DFT results

Within r2SCAN meta-GGA, a Ga atom (bonded to 4 O; 3.06 Å from the defect) (the lower in shift of 2 such) at interstitial H (charge +1; as a hydroxyl; nearest metals Zn at 2.3 Å, Ga at 2.4 Å, Zn at 2.6 Å, Zn at 2.8 Å and Ga at 3.1 Å) in amorphous oxide of Ga and Zn in the atomic ratio 2:1 (remark: not checked against measurements; a learned potential made the glass; without the cell's charged background, about 0.2 eV higher per unit of positive charge; with the core hole its sign may differ) is found to have a Ga 1s BE shift (initial state only) vs. mean Ga BE of the defect-free film of -0.29 eV and a change in the atom's initial-state Ga 1s binding energy on introducing the defect of 0.16 eV. SiCl* → Cl* + Si* on Si-terminated PtSi(011) (b < a < c setting) was studied in harmonic transition-state theory on optB88-vdW//rev-vdW-DF2 (remark: the same calculation in rev-vdW-DF2 missed its lab check on barriers), where its log10(k_1/s⁻¹), forward step, T = 200 °C equals 8.8, its log10(k_1/s⁻¹), forward step, T = 300 °C equals 9.4, its log10(k_1/s⁻¹), forward step, T = 400 °C equals 9.9 and its log₁₀(k_−1/s⁻¹), reverse step, per site with θ = 1 for each reacting adsorbate, T = 300 °C equals 7.3. amorphous In-Ga-Mg-O (In:Ga:Mg = 1:1:1) was studied in r2SCAN meta-GGA (remark: a learned potential made the glass; not checked against measurements), where its 4-fold coordinated Mg fraction equals 21 %, its 5-fold coordinated Mg fraction equals 61 % and its 6-fold coordinated Mg fraction equals 18 %. the reaction SiCl2CH2CHCH2* → SiClCH2CHCH2* + Cl* on Ni/Si-terminated NiSi(111) was studied in rev-vdW-DF2 (remark: this method missed its lab check), where its E_a from the adsorbed reactant equals 0.16 eV.